Simulation summary

* trigonal TiSi2C3 in P3m1: PBEsol (remark: doubtful) static dielectric constant ε0 17
* vacancy-ordered double perovskite Cs2ZrBr6: PBEsol+D3(BJ)-ATM static dielectric constant ε0 7
* trigonal CsNaSeF6 in P312: PBEsol static dielectric constant ε0 8
* monoclinic AlGa2P2Sb in Cm: PBEsol (remark: doubtful) static dielectric constant ε0 14